Computed values

Task: estimate the PBEsol result for Sr7Ru2O12 (space group No. 55).
Answer: density 5.45 g/cm³ and energy above competing phases 34 meV/atom